Computed values

We ran DLPNO-CCSD(T)/CBS//B3LYP-D4 plus ωB97M-V/SMD solvation on the aqueous cleavage of the Si-Si bond of SiF3-SiH(SiH3)2 (a cluster model of silicon) by F⁻ (3 further explicit waters, etchant at 1 mol/L, associative path) (remark: this method missed its lab check) and found that its Gibbs energy of the first intermediate relative to the separated reactants (adduct, 25 °C) is -24.0 kJ/mol, its Gibbs energy of the second transition state relative to the separated reactants (Si-O forms, 25 °C) is 0.7 kJ/mol, its Gibbs energy of the second intermediate relative to the separated reactants (adduct, 25 °C) is -0.5 kJ/mol, its Gibbs energy of the third transition state relative to the separated reactants (Si-Si breaks, 25 °C) is 37.1 kJ/mol, its Gibbs energy of the third intermediate relative to the separated reactants (with the bond broken and a new group on the center, 25 °C) is 15.1 kJ/mol and its Gibbs energy of the product complex relative to the separated reactants (25 °C) is -122.3 kJ/mol.

We ran rev-vdW-DF2 on the band of the bend of OH bonded to Hf (one mode per cell) at the reacting site after the step Hf-O-H* + ZnEt2 → Hf-O-ZnEt* + C2H6 (earlier: HfCl4 binds at O-H and loses Cl as HCl, then H2O replaces the grafted group's Cl with OH, releasing HCl (three times)) on hydroxylated α-cristobalite SiO₂(101) (single silanols, 4.9 OH/nm²) (lateral cell size 1.6 nm²) (remark: such values missed their lab check in r2SCAN+rVV10; the product may have lower forms; less sure, as it couples to atoms that were held) and found that its harmonic wavenumber is 496 cm-1.

When Mg on Hf's site next to S on O's site in monoclinic HfO2 [P21/c] (charge -1, spin 1/2, on the O site with 3 Hf at a mean 2.08 Å, about C1 symmetry, nucleus: Hf with 7 O at 2.05 to 2.27 Å and 1 S at 2.88 Å, 2.88 Å from the atom with the most spin) is calculated with r2SCAN on HSE06 geometries (remark: this charge is never the stable one; the isotropic part lacks core polarization), the isotropic ¹⁷⁷Hf hyperfine coupling a is -12.2 MHz and the axial ¹⁷⁷Hf hyperfine coupling b (A∥ = a + 2b) is 0.29 MHz.

When the reaction Si-C + CH3OH → Si-OCH3 + H-C of one molecule with one Si-C bond in a-SiOCN containing 11 at.% H (Si₄₀O₄₀N₁₈C₁₀H₁₄ cell) (mean of representative bonds, n = 3) is calculated with PBE0-D3(BJ) on r2SCAN+rVV10 geometries (remark: barely checked against measurements; the glass is a bond-switching model; probably about 0.2 eV too low, to judge by coupled cluster on molecules), the transition-state energy (relative to the free gas and the empty glass) is 2.36 eV and the activation barrier (from the molecule's lowest state beside the bond) is 2.87 eV.

We ran r2SCAN molecular dynamics on a recoiling Se atom in WSe2 (2H polytype, bonded to 3 W, 150-atom cell at 0 K, at r2SCAN+rVV10's lattice, kicked along [-0.18 -0.82 1 0.12], 50° from pointing at a bonded neighbour, on a line that passes 0.8 Å from the W atom 4.1 Å ahead) and found that its greatest kinetic energy of any other atom (after a recoil of 6.91 eV) is 1.0 eV, its greatest kinetic energy of any other atom (after a recoil of 9.95 eV) is 1.1 eV, its greatest kinetic energy of any other atom (after a recoil of 14.3 eV) is 1.7 eV, its greatest kinetic energy of any other atom (after a recoil of 17.2 eV) is 2.4 eV, its greatest kinetic energy of any other atom (after a recoil of 20.6 eV) is 3.4 eV and its greatest kinetic energy of any other atom (after a recoil of 24.8 eV) is 4.5 eV.

When an F atom (bonded to W; one of 6 alike) of intact adsorbed WF6 on clean (110) surface of GaAs (surface coverage 0.74 nm⁻²) is calculated with r2SCAN+rVV10, the bond length F-W is 1.94 Å and the height above the adsorbate-free surface's top heavy atom is 0.8 Å.

When ferroelectric orthorhombic (Pca2_1) Hf₀.₅Zr₀.₅O₂(111) sandwiched between short-circuited Pt(111) electrodes (6 cation planes thick, ordered alloy, fcc Pt strained to fit the film, abrupt single-domain model, polarization counted from cubic fluorite, with Nb in place of all the outermost cations and 1/2 O added for each outermost cation at its top interface) is calculated with PBEsol with a finer k-mesh on r2SCAN+rVV10 geometries (remark: not checked against measurements; an electrode reconstructed), the energy difference between the polarities (polarized up minus down) is 0.08 J/m².

When aqueous [TiCl5(H2O)]²⁻ (octahedral, doublet) is calculated with B3LYP-D4/C-PCM with no outer waters, the shortest bond length from Ti to Cl is 2.418 Å, the longest bond length from Ti to Cl is 2.493 Å and the bond length from Ti to water is 2.217 Å.

When an Pd atom inserted into amorphous TaC (initially placed in the largest voids and relaxed, averaged over sites) is calculated with r²SCAN (remark: this method missed its lab check; a learned potential made the glass; the glass settled further at some sites; some hops end in hardly any well; single hops understate the barrier to diffusion), the barrier of the easiest single hop is 1.68 eV and the solution energy at the easiest hop's saddle (against bulk Pd) is 1.28 eV.

When H interstitial in 3:1:2 (In:Sn:Zn) amorphous In-Sn-Zn oxide is calculated with HSE06 (relaxed in HSE06) (remark: a learned potential made the glass; the activation energy is too high, to judge by measurements on In-Ga-Zn oxides), the standard deviation over samples of the long-range migration barrier from the deepest site (charge +1) is 0.08 eV.

We ran rev-vdW-DF2 on an ordered monolayer of the phosphonic acid C12H27O3P (R-PO(OH)2 → RPO3H* + ½ H2, R = dodecyl) on bare WC(0001), ending in W (remark: this kind of calculation missed its lab check) and found that its packing density with the lowest energy per molecule (out of 3.42, 3.9 and 4.55) is 4.55 molecules/nm².

When a single Co atom adsorbed on the pristine β-Si₃N₄(0001) surface is calculated with PBEsol (remark: the same calculation in r2SCAN+rVV10 missed its lab check on metal adatoms; the adatom is metastable, as it's lower once it enters or rearranges the surface; the surface is metastable, as it has a lower form), the adsorption energy from the free atom (negative if bound) is -5.119 eV.

When an O atom (bonded to 2 In, 1 Ga and 1 Zn at 2.01 to 2.27 Å) in amorphous In-Ga-Zn oxide (In:Ga:Zn = 2:1:2) (defect-free, quenched sample 5) is calculated with HSE06 on r2SCAN geometries (remark: such values missed their lab check; a learned potential made the glass; the sign means little, as η is near 1), the quadrupole coupling C_Q of ¹⁷O is -2.15 MHz.

When a C dangling bond (backed by three Si, a C adatom on the hollow site) near the interface of SiO2 on the polar faces of 4H-SiC (model 3) (0.5 Å into the amorphous SiO2 from interface 1, the Si face, (0001), of 4H-SiC against SiO2, total charge 0, reaction: C• + H2 → C-H + H) is calculated with HISS (remark: one path at one site in one model; the reactants have a lower arrangement; the same calculation in HSE06 missed its lab check), the forward barrier is 0.19 eV.

We ran r²SCAN on an O atom (bonded to 3 In and 1 Ga at 1.89 to 2.40 Å) in indium gallium oxide (amorphous, 2 In per 1 Ga) (quenched structure 8, no defects) (remark: such values missed their lab check; a learned potential made the glass) and found that its quadrupole coupling C_Q of ¹⁷O is 1.53 MHz and its field-gradient asymmetry η is 0.86.

We ran DD-PBE0 on HSE06 geometries on F on O's site next to Ti on Mg's site in MgO [Fm-3m] (charge 0, spin 3/2, about Cs symmetry) and found that its net spin on all the F atoms is 0.12 electrons, its net spin on all the Mg atoms is 0.30 electrons, its net spin on all the O atoms is 0.40 electrons and its net spin on all the Ti atoms is 2.19 electrons.

When the aqueous conversion of [Sn(C2O4)2(H2O)2] (octahedral, singlet, ligand bound by 4 carboxyl O) to [Sn(C2O4)2(H2O)3] (pentagonal bipyramidal, singlet, ligand bound by 4 carboxyl O) (balanced by liquid water; ligand, in any protonation state: oxalate) is calculated with LC-ωPBE-D3(BJ)/SMD//B3LYP-D4 with no outer waters (remark: not checked against measurements), the standard Gibbs energy change at 25 °C is 18.5 kJ/mol.

We ran HSE06 + one-dimensional multiphonon theory on the Mg_{Al}-Hᵢ complex in aluminium nitride (total magnetic moment 1 μB for q = -1 and 0 μB for q = -2) (remark: one charge is never the lowest (negative U); the pair isn't bound at some charges; other routes probably dominate; depends on where the coupling is taken; such values missed their lab check badly, and real capture can be far faster) and found that its direct multiphonon capture cross-section at 300 K (hole capture at charge -2) is 3.8e-21 cm², its direct multiphonon capture cross-section at 150 K (hole capture at charge -2) is 5e-21 cm², its direct multiphonon capture cross-section at 450 K (hole capture at charge -2) is 6e-21 cm², its direct multiphonon capture coefficient at 300 K (hole capture at charge -2) is 3.6e-14 cm³/s and its activation energy of the capture cross-section near 300 K (hole capture at charge -2) is 0.01 eV.

When a surface Si atom (bonded to 3 Si, and to Cl of the adsorbate; 0.4 Å below the adsorbate-free surface's top heavy atom; one of 4 alike) beside intact adsorbed MoCl5 on clean (100) surface of silicon with p(2×2) ordering of buckled dimers (surface coverage 0.85 nm⁻²) is calculated with r2SCAN+rVV10 (remark: may be in another magnetic state; at best metastable, as a reacted form is lower), the shortest bond length Si-Si is 2.36 Å, the longest bond length Si-Si is 2.41 Å and the bond length Si-Cl (to the adsorbate) is 2.25 Å.

We ran r²SCAN on an O atom (bonded to 3 In and 1 Ga; 3.65 Å from the defect) at interstitial H (charge -1; as a hydroxyl; nearest metals Ga at 2.3 Å, Ga at 2.3 Å, Ga at 2.7 Å, In at 2.8 Å and In at 2.9 Å) in amorphous indium gallium zinc oxide with an atomic ratio of In:Ga:Zn = 2:3:1 (remark: such values missed their lab check; a learned potential made the glass; metals trap two of the electrons, and in HSE06 such forms are almost never as stable as charge +1) and found that its quadrupole coupling C_Q of ¹⁷O is 2.41 MHz and its field-gradient asymmetry η is 0.52.

We ran DD-r2SCAN on Nᵢ in m-zirconium(IV) oxide (spin magnetic moments of 1 and 0 μB in charge states +4 and +3, respectively, metastable in charge state +3) (remark: one charge is never the lowest (negative U); the host also self-traps holes; such values missed their lab check) and found that its vertical photoionization energy (hole release from charge +4) is 3.10 eV.

We ran r²SCAN on Cr migration by the vacancy mechanism in TiB2 [P6/mmm] (on Ti's site, paired with a vacancy of Ti, rich limits set by the pure elements or spontaneous vacancies, ignoring other compounds) (remark: this method missed its lab check; may not be converged with the cell's size; diffusion in real samples may be far faster) and found that its activation energy of diffusion with equilibrium vacancies (Ti-rich) is 10.62 eV and its activation energy of diffusion with equilibrium vacancies (B-rich) is 7.26 eV.

We ran rev-vdW-DF2 with HSE06 band edges on Ni_{Ti} in tetragonal perovskite lead(II) titanate (chemical potentials referenced to the elemental phases) (remark: not checked against measurements) and found that its formation energy with Fermi level in mid gap is 7.09 eV and its most stable charge with Fermi level in mid gap is -2 e.

We ran HSE06 ΔSCF on an O atom (bonded to 2 Zn at 2.06 to 2.20 Å, 1 In at 2.14 Å and 1 Hf at 2.16 Å; 3.1 Å from the defect's centre; 1.0 Å into the amorphous InGaZn4O7 from the interface) at an O vacancy (charge +2; 0.6 Å into the amorphous InGaZn4O7 from the interface) in a stack of amorphous HfO2 on amorphous InGaZn4O7 (remark: atoms' shifts narrowly missed their lab check; one small model of the interface; includes a wider rearrangement of the stack) and found that its core-level O 1s binding-energy shift (relative to the same atom without the defect) is 0.62 eV.

When Ga diffusion along the Σ11 (113)[1-10] symmetric tilt grain boundary in fcc Cu is calculated with RPBE (remark: the same calculation in r2SCAN missed its lab check), the migration barrier of the pair of substitutional Ga and a vacancy on Cu sites (along [1-10]) is 0.33 eV, the migration barrier of the pair of substitutional Ga and a vacancy on Cu sites (along [33-2]) is 0.75 eV, the migration barrier of the Ga interstitial or interstitialcy (along [1-10]) is 0.55 eV and the migration barrier of the Ga interstitial or interstitialcy (along [33-2]) is 0.73 eV.

When SiMe3Cl adsorbed on fluorinated α-Al2O3(1-102), with 8.2 terminal F and 8.2 bridging F per nm² (molecularly adsorbed at 0.82 per nm²) is calculated with rev-vdW-DF2//r2SCAN+rVV10 (remark: not checked against measurements; the surface is metastable, as it has a lower form; a bond of the surface opens), the adsorption energy (negative if bound) is -1.06 eV.

When a Ga atom (neighbours O at 1.83, 1.84, 1.91, 1.92 and 2.32 Å; nearest metal Zn at 3.08 Å; 4.8 Å from the defect) at an O vacancy holding one H (charge 0; as H on metal; the missing O was bonded to 2 Ga and 2 Zn; nearest metals Zn at 1.9 Å, Ga at 2.0 Å, Zn at 2.4 Å, Ga at 2.4 Å and Zn at 3.4 Å) in gallium zinc oxide (amorphous, 2 Ga per 1 Zn) is calculated with r²SCAN (remark: a learned potential made the glass; it may ionize in a larger cell; this form is never the stable one in HSE06), the net s spin on the atom (in its PAW sphere) is 0.007 electrons, the net p spin on the atom (in its PAW sphere) is 0.005 electrons and the net d spin on the atom (in its PAW sphere) is 0.001 electrons.

When Si–O bond cleavage in SiF₃-OSiH₃ (a cluster model of SiO₂) by OH⁻ in aqueous solution (1 M etchant, 6 more waters treated explicitly, associative channel) is calculated with ωB97M-V/SMD//B3LYP-D4 (remark: this method missed its lab check; in ωB97M-V/SMD it lies below a neighboring minimum, so is no barrier from that side), the Gibbs energy of the third transition state relative to the separated reactants (2 H transfers, 25 °C) is -29.8 kJ/mol and the Gibbs energy of the fourth transition state relative to the separated reactants (H transfer, 25 °C) is -35.0 kJ/mol.

We ran r2SCAN on HSE06 geometries on the Mn_{Ga}-Nᵢ complex in gallium mononitride (charge -1, spin 2, about Cs symmetry, nucleus: Ga with 4 N at 1.85 to 1.94 Å, 3.36 Å from the atom with the most spin, mean of 2 alike) and found that its quadrupole coupling eQVzz/h of ⁶⁹Ga is -15.1 MHz and its net spin on the atom (in its Voronoi cell) is 0.005 electrons.

When Pca2₁ Hf₀.₂₅Zr₀.₇₅O₂ with 3.12% Mg on cation sites, compensated by vacancies on 1.56% of O sites (0 GPa, one Zr₂₄Hf₇MgO₆₃ quasirandom supercell, spatially uniform +P to −P switching, tetragonal pathway) is calculated with HSE06 on r2SCAN+rVV10 geometries (remark: not checked against measurements), the switching barrier is 37.4 meV per formula unit.

When a freestanding [101̄0]-oriented nanowire, 1.03 nm in diameter, of Al₃Pt₂ [P3̄m1] (38 atoms/cell, cell formula Al₂₂Pt₁₆) is calculated with PBEsol + non-self-consistent spin-orbit coupling on rescaled r2SCAN geometries, the density of states at the Fermi level is 0.401 states/(eV atom).

We ran harmonic transition-state theory on optB88-vdW//rev-vdW-DF2 on the loss of one H atom from adsorbed CH₂CHCC to the Al/Ru-terminated RuAl(110) surface, leaving CHCHCC* and H* (remark: the same calculation in rev-vdW-DF2 missed its lab check on barriers) and found that its log10 of the forward rate constant in s⁻¹ (200 °C) is 11.5, its log10 of the forward rate constant in s⁻¹ (300 °C) is 11.8, its log10 of the forward rate constant in s⁻¹ (400 °C) is 12.1 and its log10 of the backward rate constant in s⁻¹ (300 °C, per site at unit coverages) is 8.4.